DFT results

Crystal, System, Theory, Remark, Electron affinity [eV]
aluminum monoselenide (AlSe), 2D sheet, DFT (LDA), -, 4.09
Pb₂Si₄As₃P₃, 2D sheet, DFT-PBE, doubtful, 4.41
BiSbS₃, 2D sheet, hybrid DFT (HSE06), doubtful, 5.11
WMoS₄, 2D sheet, DFT-PBEsol, -, 5.63
InGaSeTe, 2D sheet, SCAN, doubtful, 4.37
ZrSnS₄, "2D sheet, in-plane εxx = εyy = +0.5%", DFT-PBEsol, -, 6.44
antimony telluride (Sb₂Te₃), 2D sheet, DFT (r2SCAN), -, 4.22
tellurium dioxide (TeO₂), 2D sheet, HSE06@PBE, -, 3.14
Sn3PbO4, sheet, DFT-PBE, doubtful, 2.56
TiSnF8, "sheet, -2% biaxial strain in its plane", HSEsol, -, 6.43
gallium selenide (GaSe), "2D sheet, using the GaTe cell parameters", PBE+D3, -, 4.44
SnGeSSe, 2D sheet, DFT (LDA), doubtful, 3.99